the reactant complex of the gas-phase abstraction CoH(PF3)4 + Cl → Co(PF3)4 + HCl, doublet / r2SCAN-D4//ωB97X-D3(BJ) (remark: not checked against measurements) / enthalpy at 298 K relative to the separated reactants: -149.0 kJ/mol
the reactant complex of the gas-phase abstraction Hf(N(CH3)2)3Cp + CH3 → Hf(CH3NCH2)(N(CH3)2)2Cp + CH4, doublet / PW6B95-D3(BJ)//ωB97X-D3(BJ) (remark: not checked against measurements) / enthalpy at 298 K relative to the separated reactants: -10.9 kJ/mol